Calculations on Na2Au [I4/mcm] with LDA yield a density of states within about 0.2 eV of the Fermi level of 0.288 states/eV per atom.
Calculations on In₂CuAg₅ [Pmm2, No. 25] with r²SCAN yield a density of states within about 0.2 eV of the Fermi level of 0.307 states/eV per atom.
Calculations on Ti2NbTaSi4 [Pmmm] (+1.6% biaxial strain in the (010) plane, other dimensions held) with WC yield a density of states within about 0.2 eV of the Fermi level of 0.560 states/eV per atom.
With GGA-PBE, we obtain for ordered PtGe₀.₅Si₀.₅ [P4/mmm, No. 123] (at 8 GPa) a density of states within about 0.2 eV of the Fermi level of 0.469 states/eV per atom and a mean Fermi velocity of 6.708 10⁵ m/s.
Calculations on MnP-type PtGe [Pnma] (+2.25% shear strain between [001] and [010]) with LDA yield a density of states within about 0.2 eV of the Fermi level of 0.251 states/eV per atom, an energy relative to the unstrained cell of 1.990 meV/atom and a shear stress of 1.757 GPa.
With rev-vdW-DF2, we obtain for MoTaS₄ [P6̄m2, No. 187] (+1.5% biaxial strain in the (0001) plane) a density of states within about 0.2 eV of the Fermi level of 0.405 states/eV per atom.
Calculations on hcp Ag (-1.2% biaxial strain in the (10-10) plane) with WC yield a density of states within about 0.2 eV of the Fermi level of 0.285 states/eV per atom and a mean Fermi velocity of 12.96 10⁵ m/s.
Calculations on tetragonal CoLa₂O₄ [I4/mmm, No. 139] with GGA-PBE yield a density of states within about 0.2 eV of the Fermi level of 0.389 states/eV per atom, a spin polarisation near the Fermi level of -64.24 % and a largest spin moment on one atom of 1.453 μB. As measured, CoLa2O4 (phase not stated) has an ordered moment of 2.9 μB (single crystal, for Co, same in both magnetic phases, not corrected for zero-point reduction, neutron diffraction).
With GGA-PBE, we obtain for AuNi [C2/m, No. 12] (-2% biaxial strain in the (100) plane) a density of states within about 0.2 eV of the Fermi level of 1.201 states/eV per atom, a spin polarisation near the Fermi level of -64.94 %, a largest spin moment on one atom of 0.489 μB, an energy relative to the unstrained cell of 11.15 meV/atom and a mean in-plane stress, positive in tension of -6.482 GPa.
With vdW-DF, we obtain for Sn₂SrCaSe₆ [Imm2, No. 44] a density of states within about 0.2 eV of the Fermi level of 0.158 states/eV per atom.
Calculations on CrZrN₂ [P4/mmm, No. 123] (on the lattice of ZrTiN2) with GGA-PBEsol yield a density of states within about 0.2 eV of the Fermi level of 0.360 states/eV per atom, a mean Fermi velocity of 5.627 10⁵ m/s, a spin polarisation near the Fermi level of 25.37 % and a largest spin moment on one atom of 2.465 μB.
With GGA-PBEsol, we obtain for TaFeBa₂O₆ [P4/mmm, No. 123] (remark: not the ground state) a density of states within about 0.2 eV of the Fermi level of 0.244 states/eV per atom, a spin polarisation near the Fermi level of -49.99 % and a largest spin moment on one atom of 3.298 μB.
With r2SCAN+rVV10, we obtain for FeSe [P4/nmm, No. 129] (remark: doubtful) a density of states within about 0.2 eV of the Fermi level of 0.726 states/eV per atom and a mean Fermi velocity of 2.470 10⁵ m/s.
With GGA-PBE, we obtain for In₂O [Pn3̄m, No. 224] a density of states within about 0.2 eV of the Fermi level of 0.581 states/eV per atom, an elastic constant C11 of 56.83 GPa, an elastic constant C12 of 37.89 GPa and an elastic constant C44 of -9.32 GPa.
Calculations on FeNiB2 [Pmn21] (-1% biaxial strain in the (001) plane) with LDA (remark: doubtful) yield a density of states within about 0.2 eV of the Fermi level of 0.254 states/eV per atom.
Calculations on Cr₇W [P2/m, No. 10] with PW91 yield a density of states within about 0.2 eV of the Fermi level of 0.727 states/eV per atom.